DFT results

| compound | case | functional | remark | net s spin on the atom (in its PAW sphere) [electrons] | net p spin on the atom (in its PAW sphere) [electrons] | net d spin on the atom (in its PAW sphere) [electrons] |
|---|---|---|---|---|---|---|
| amorphous InGaZnO4 | Zn atom (neighbours O at 1.89, 1.89 and 2.12 Å; H at 1.65 Å; nearest metal Ga at 2.89 Å; 1.65 Å from the defect) at an O vacancy holding one H (charge 0; as H on metal; the missing O was bonded to 2 Ga and 1 Zn; nearest metals Ga at 1.7 Å, Ga at 1.8 Å, Zn at 2.0 Å, Zn at 3.8 Å and In at 3.8 Å) | HSE06 on r²SCAN geometries | a learned potential made the glass; it may ionize in a larger cell; this form is never the stable one in HSE06 | 0.009 | 0.014 | 0.010 |
| amorphous In-Ga-Zn oxide (In:Ga:Zn = 1:4:1) | Ga atom (neighbours O at 1.87, 1.89 and 1.91 Å; nearest metal Zn at 3.00 Å; 3.12 Å from the defect) with the most spin in its sphere at an O vacancy holding one H (charge 0; as H on metal; the missing O was bonded to 3 Ga; nearest metals Ga at 1.8 Å, Ga at 2.1 Å, Ga at 2.3 Å, Zn at 2.8 Å and Ga at 3.1 Å) | HSE06 on r²SCAN geometries | a learned potential made the glass; this form is never the stable one in HSE06 | 0.225 | 0.136 | -0.001 |